TlSe-type InGaTe2 (I4/mcm), at 4 GPa | vdW-DF3-opt1 | calculated band gap: 0.00 eV
Y4Ga2O (I4/mmm) | WC (remark: doubtful: the average over energy may be far from the value at the Fermi level itself, and can even change the other way) | density of electronic states g(E) within roughly 0.2 eV on either side of the Fermi level: 0.517 states/eV per atom
Mo3ZrTi4C4 (No. 160) | DFT-PBEsol | calculated band gap: 0.00 eV
CdPb4STe4 (No. 160) | DFT (LDA) | heat of formation: -0.39 eV/atom
Ca2RbCl5 (No. 71) | DFT (LDA) | average high-frequency dielectric constant: 2.984 | polarization-averaged long-wavelength refractive index: 1.728 | lowest zone-center optical phonon frequency (negative if imaginary): 54.29 1/cm
Ru3MoTaTi (No. 156) | hybrid DFT (HSE06) | density of electronic states g(E) within roughly 0.2 eV on either side of the Fermi level: 0.890 states/eV per atom
GaAl2In3P6 (No. 12) | DFT (r2SCAN) | calculated band gap: 0.00 eV
Ni5Ge (No. 12) | DFT (r2SCAN) | cell parameter a: 7.763 Å | b lattice parameter: 3.552 Å | length of lattice vector c: 4.956 Å | ρ_calc: 9.325 g/cm3 | average nearest-neighbor distance ⟨dNN⟩: 2.452 Å | conventional unit-cell parameter β: 107.4 deg
HgMnCl2 (No. 12) | DFT-PBEsol | cell parameter a: 6.152 Å | b lattice parameter: 3.569 Å | length of lattice vector c: 9.525 Å | ρ_calc: 5.308 g/cm3 | average nearest-neighbor distance ⟨dNN⟩: 2.757 Å | conventional unit-cell parameter β: 102.5 deg
NbTaCN (No. 160) | DFT (r2SCAN) | calculated band gap: 0.00 eV
Na2SnZrS4 (P2/m) | hybrid DFT (HSE06) | atomic volume: 22.1 Å3/atom
GaZn2V (No. 123) | vdW-DF2 | ΘD (elastic): 378.3 K
Mg2Zn3Se5 (I-4m2) | DFT-PBEsol | lowest zone-center optical phonon frequency (negative if imaginary): 41.40 1/cm | average high-frequency dielectric constant: 6.221 | polarization-averaged long-wavelength refractive index: 2.494
barium disilicide (No. 191), +1% strain along the [11-20] axis, no transverse cell relaxation | hybrid DFT (HSE06) | lowest zone-center optical phonon frequency (negative if imaginary): -112.3 1/cm
Sn2In3AlS2 (No. 5) | DFT-PBEsol | heat of formation: -0.22 eV/atom
BiSbO3 (No. 33) | HSE06+BSE | BSE refractive index at 589 nm: 2.478
Cd4STe3 (Pmm2) | DFT (r2SCAN) | cell parameter a: 4.523 Å | b lattice parameter: 9.070 Å | length of lattice vector c: 6.340 Å | ρ_calc: 5.520 g/cm3 | average nearest-neighbor distance ⟨dNN⟩: 2.698 Å
CoLaP (No. 109), ε_biax = +0.8% in the (001) plane | DFT-PBEsol | calculated band gap: 0.00 eV
PdLaSb (No. 216) | DFT-PBEsol | directionally averaged hole effective mass (harmonic mean): 0.187 m₀ | isotropic shear modulus μ (Hill approximation): 36.79 GPa | modulus of elasticity (Hill average): 96.83 GPa | C11: 153.2 GPa | C12: 54.79 GPa
V2HfSi6 (No. 21) | DFT (r2SCAN) | atomic volume: 13.7 Å3/atom
ordered GaAs0.8Sb0.2 (No. 160) | BEEF-vdW (remark: without LO-TO splitting) | maximum zone-center phonon frequency (no LO-TO splitting): 251 1/cm
TlO (No. 139) | WC | calculated band gap: 0.00 eV
ordered AlSe0.5S0.5 (No. 8) | r2SCAN+D3(BJ) (remark: doubtful: two programs disagree under rev-vdW-DF2) | length of lattice vector c: 5.480 Å
SnZrCl6 (R-3) | DFT (LDA) | heat of formation: -1.69 eV/atom
Cu5Co (No. 123), +0.75% uniaxial deformation along [001] | MEAM (force field) | total energy per atom referenced to zero strain: 0.186 meV atom⁻¹ | uniaxial stress σ (positive in tension): 0.679 GPa
Li2Ga2Se3Te (C2) | DD-PBE0 | calculated band gap: 3.10 eV
Zr2BaNaO6 (No. 123) | DFT-PBEsol | atomic volume: 14.4 Å3/atom
RuIrW2 (No. 139), keeping the W2IrCo lattice | MS-B86bl | density of electronic states g(E) within roughly 0.2 eV on either side of the Fermi level: 0.688 states/eV per atom | avg. Fermi velocity vF: 6.737 10⁵ m/s
ordered ZnTe0.25Se0.75 (No. 8) | DFT-PBEsol (remark: doubtful) | total (electronic + ionic) dielectric constant: 9.5
Sn4SrSe2S3 (No. 44) | hybrid DFT (HSE06) (remark: doubtful: it includes the strain energy of another functional's geometry) | mixing energy relative to SrSn4Se5 and SrSn4S5 in the Immm structure: 4.554 meV atom⁻¹
ZrGe2O6 (No. 162) | DFT-PBEsol | bulk elastic modulus: 225 GPa
T′-lanthanum cuprate (No. 139) | PBEsol+DMFT | largest screened d-shell local moment in the paramagnetic phase: 0.155 μB | largest instantaneous d-shell magnetic moment: 0.729 μB | quasiparticle mass renormalisation: 1.472